Simulation summary

B-Gd co-doped wurtzite AlN with 16.7% B and 16.7% Gd on the cation sites, stress-free, one quasi-random Al32B8Gd8N48 cell by r²SCAN+rVV10 (remark: not checked against measurements) -> lattice parameter a 3.226 Å, unit-cell edge c 4.894 Å
Pca2₁ Hf$_{0.75}$Zr$_{0.25}$O$_2$ with 3.12% Ba on cation sites, compensated by vacancies on 1.56% of O sites, stress-free, one quasi-random Hf23Zr8BaO63 cell by r²SCAN (remark: not checked against measurements) -> lattice parameter a 5.279 Å, cell parameter b 5.043 Å, unit-cell edge c 5.097 Å
Ti-site-substituted SrTiO$_3$ in the perovskite structure (5 Hf per 8 f.u.), one quasi-random cell, stress-free, space group P1, pseudocubic axes a ≤ b ≤ c by DFT-LDA (remark: not checked against measurements) -> lattice parameter a 3.965 Å, unit-cell edge length b 3.975 Å, cell parameter along the c axis 3.977 Å, V per formula unit 62.68 Å^3, mean metal–anion–metal bridging angle between octahedra 160.3 deg, maximum lattice angle deviation from 90° 0.1 deg
rutile TiO2 with 2 Y for Ti and 1 O vacancy in 8 formula units, lowest arrangement found, (101) film clamped to the lattice of MoO2, space group P1, the ideal rutile cell's axes by GGA-PBEsol (remark: not checked against measurements) -> lattice parameter a 4.680 Å, unit-cell edge length b 4.855 Å, cell parameter along the c axis 3.118 Å, V per formula unit 35.19 Å^3, maximum lattice angle deviation from 90° 6.6 deg